- Mg4Sc4ZnAg (Cmmm): SevenNet-l3i5 (machine-learned potential) (remark: doubtful: it relaxed to a cell whose proportions differ from the given one's by over 8%) lowest optical phonon frequency at Γ (imaginary shown as negative) 72.77 1/cm
- As4 Ba1 Mg2 Sr3 (Cm): DFT-r2SCAN theoretical direct band gap 1.492 eV
- K3Ag3Bi2 (R-3m): DD-r2SCANH theoretical bandgap 1.76 eV
- Cu2ZnGeTe4 (I-42m), -1.5% uniaxial strain along [100]: DFT-HSE06 theoretical bandgap 0.47 eV
- Al1 In3 N1 P3 (Cm): DFT-HSE06 volume 21.1 Å3/atom
- Nb1 O4 Sc1 (C2/c): DFT-PBEsol crystal density 5.160 g/cm^3, average nearest-neighbour interatomic distance 1.929 Å, a-axis length 6.804 Å, unit-cell edge length b 10.49 Å, unit-cell parameter c 4.935 Å, conventional unit cell angle β 132.5 deg
- F6 Mn1 V1 (R-3): DFT-PBEsol formation energy per atom -2.65 eV/atom
- Ag1 B1 Ti1 (Cmcm), ε_biax = -2.4% in the (100) plane: TM N(E) within ~0.2 eV of EF 0.354 states/eV per atom, average in-plane normal stress (+ tensile, − compressive) -7.348 GPa